DFT results

With r2SCAN+U, we obtain for Mg₃FeO₄ (Pm3̄m) a volume of 9.6 Å³ per atom.